Crystal & Case & Theory & Remark & Result \\
\hline
a free-standing (011) film of 8 cation layers cut from monoclinic (P21/c) ZrO2 & with 3 × (O replaced by 2 F) on each face per 38 Å² cell & one-shot HSE06 on r²SCAN+rVV10 orbitals and geometries & not checked against measurements & surface energy per unit area (mean of both faces, relative to the crystal and free HF and H2O at 0 K) -0.77 J/m2; E_rel w.r.t. bulk monoclinic P21/c, HF(g) and H2O(g) at 0 K -228.7 meV per cation; surface reaction energy for HF on the bare film, per O swapped for 2 F with H2O eliminated (negative if downhill) -1.783 eV; ionisation potential shift relative to the clean slab (measured from the bulk valence band maximum, averaged over the two faces) 3.35 eV \\
α-AlF3 & C_i center, Δμ_i = 0 for all elements, relative to the elemental phases & HSE06 & a lower state may be missing; the guest may have taken a host atom's site; not checked against measurements & charge-state +4 formation energy (E_F at the VB maximum) -7.46 eV \\
bare Al(111) & C atom (in C8H10O2Ru; bonded to 3 C and Ru; one of 2 alike) of the adsorbed product of the step Ru(dmbd)(CO)3 → Ru(dmbd)(CO)2* + CO* (dmbd = 2,3-dimethylbutadiene), coverage 0.91 per nm² & PBEsol ΔSCF on r²SCAN+rVV10 geometries & not checked against measurements; the product may have lower forms & core-level C 1s binding-energy shift (relative to C bonded to 3 C and Ru in gaseous Ru(dmbd)(CO)3, after adding the adsorbate-free surface's work function) -1.79 eV \\
low-density amorphous InGaZnO4 (5.53 g/cm³) & O atom (neighbours Ga at 1.83 Å (which has 4 O), Zn at 1.91 Å (4 O), In at 2.13 Å (5 O); 3.3 Å from the defect) at an O vacancy holding one H (charge -1; as H on metal; the missing O was bonded to 1 Ga and 2 Zn; nearest metals Ga at 1.6 Å, Zn at 2.4 Å, Zn at 2.8 Å, Zn at 3.3 Å and Ga at 3.3 Å) & LAK on r²SCAN geometries & such values missed their lab check; a learned potential made the glass; metals trap two of the electrons, and in HSE06 such forms are almost never as stable as charge +1 & nuclear quadrupole coupling constant C_Q of ¹⁷O 3.35 MHz; asymmetry parameter of the nuclear quadrupole interaction 0.81 \\